Simulation summary

CdI2-type manganous iodide, under 8 GPa pressure; rev-vdW-DF2 (remark: not the ground state; without LO-TO splitting); highest phonon wavenumber at q = 0 (without LO–TO splitting) 212 1/cm